spinel CuCrTiS4 in Imma
functional: DFT-r2SCAN
magnitude of the Cr quadrupole coupling constant: 4.11 MHz
highest Cr NQR frequency: 2.30 MHz
principal component of the electric field gradient at the titanium site: 1.11 ×10²¹ V/m²
EFG asymmetry (Ti): 0.29
magnitude of the Ti quadrupole coupling constant: 6.62 MHz
highest Ti NQR frequency: 1.41 MHz

K2CuSbCl6 in P1
functional: r2SCAN+rVV10
magnitude of the Sb quadrupole coupling constant: 78.1 MHz
highest Sb NQR frequency: 22.5 MHz